SrCu (space group Pnma), Hf substituting for Sr (7-fold site), 1 in 16
functional: r2SCAN
near-Fermi-level density of states (DOS, window half-width ≈ 0.4 eV): 0.595 states/eV per atom

Rh3Cu (space group C2/m), neutral Cu vacancy, 32-atom cell, Cu-rich
functional: HSE06
remark: doubtful: it includes the strain energy of another functional's geometry
E_form: 1.72 eV